Task: estimate the PBEsol result for the NbPt2(110) surface (Immm, orthorhombic) (9.1 Å thick).
Answer: density of states within about 0.2 eV of the Fermi energy 0.817 states/eV per atom

Q: What does HSE03 give for the BaSr8Ca4(100) surface (I4/m, tetragonal) (7.4 Å thick)?
A: The density of states within about 0.2 eV of the Fermi energy is 1.171 states/eV per atom.

Task: estimate the HSE06 result for the Pt2B(010) surface (Fddd, orthorhombic) (8.6 Å thick) (remark: doubtful).
Answer: density of states within about 0.2 eV of the Fermi energy 0.221 states/eV per atom

Task: estimate the r2SCAN+rVV10 result for the SrPdAgSi2(100) surface (I-4m2, tetragonal) (4.3 Å thick).
Answer: density of states within about 0.2 eV of the Fermi energy 0.426 states/eV per atom

Q: What does r2SCAN give for the Hf5NbFe4(101) surface (P4/mmm, tetragonal) (12.2 Å thick) (remark: doubtful)?
A: The density of states within about 0.2 eV of the Fermi energy is 0.643 states/eV per atom.

Q: What does optB88-vdW give for HfTi4C5 (I4/mmm, tetragonal)?
A: The density of states within about 0.2 eV of the Fermi energy is 0.146 states/eV per atom.

Q: What does r2SCAN give for the (010) surface of TaW3 (Immm) (6.7 Å film) (remark: doubtful)?
A: The density of states within about 0.2 eV of the Fermi energy is 0.861 states/eV per atom.

Task: estimate the HSEsol result for a slab model of the (100) surface of MoRu2Ni (thickness ≈ 8 Å, indexed as {11-20} in the underlying hexagonal cell).
Answer: density of states within about 0.2 eV of the Fermi energy 0.732 states/eV per atom

Q: What does HSEsol give for a (110) film of LaY4Au5 (about 10 Å thick) (remark: doubtful)?
A: The density of states within about 0.2 eV of the Fermi energy is 0.732 states/eV per atom.

Q: What does BEEF-vdW give for a slab model of the (010) surface of MgZrNi2 (~10 Å thick, indexed on the ordered crystal's axes, outermost Mg replaced by Cd)?
A: The density of states within about 0.2 eV of the Fermi energy is 0.809 states/eV per atom.

Task: estimate the PBEsol result for the (100) surface of MnPt7Si2 (I4/mmm) (7.9 Å film) (remark: not the ground state).
Answer: density of states within about 0.2 eV of the Fermi energy 0.581 states/eV per atom, spin polarization near the Fermi level 3.01 % and highest spin moment of any atom 4.021 Bohr magnetons

Q: What does HSE06 give for the V2W5(001) surface (C2/m, monoclinic) (6.9 Å thick)?
A: The density of states within about 0.2 eV of the Fermi energy is 0.687 states/eV per atom.

Q: What does r2SCAN+rVV10 give for an atomically thin sheet of Nb2TiSe6 (C2/m, monoclinic) (2-layer stack)?
A: The density of states within about 0.2 eV of the Fermi energy is 0.567 states/eV per atom.

Q: What does HSE06 give for the Ti8Ir2Ga(110) surface (C2/m, monoclinic) (12.3 Å thick)?
A: The density of states within about 0.2 eV of the Fermi energy is 0.562 states/eV per atom.

Task: estimate the PBEsol result for SrTiSb2 (R-3m, rhombohedral).
Answer: density of states within about 0.2 eV of the Fermi energy 0.392 states/eV per atom, ⟨v_F⟩ 4.243 10⁵ m/s, isotropic shear modulus μ (Hill approximation) 27.10 GPa, E_Hill 70.13 GPa, elastic stiffness constant C11 89.02 GPa and elastic stiffness constant C12 29.83 GPa

Q: What does PBEsol give for the (100) surface of YGe3 (Cmcm) (6.0 Å film)?
A: The density of states within about 0.2 eV of the Fermi energy is 0.647 states/eV per atom.